Computed values

| compound | space group | system | method | net magnetic moment [μB per atom] |
|---|---|---|---|---|
| monoclinic Br2 Cl4 H1 Os1 | #12 | -1% (100) biaxial strain | rev-vdW-DF2 | 0.38 |
| monoclinic Fe2 Pd2 Pt3 | #12 | - | DFT (PBEsol) | 1.04 |
| YReNi4 | F-43m | - | DFT-LDA | 0.46 |
| trigonal Cr1 S1 Se1 | #156 | in the unit cell of VSeS | SCAN | 0.77 |
| W3VSe3Te5 | P3m1 | - | DFT-LDA | 0.06 |
| tetragonal Cu1 Fe2 Ni3 | #123 | - | OFR2 | 1.14 |
| tetragonal Au1 Co2 Sn1 | #123 | +1% (100) biaxial strain | DFT (PBEsol) | 0.31 |
| orthorhombic Co1 Ni1 Ru6 | #65 | - | HSE06 hybrid DFT | 1.21 |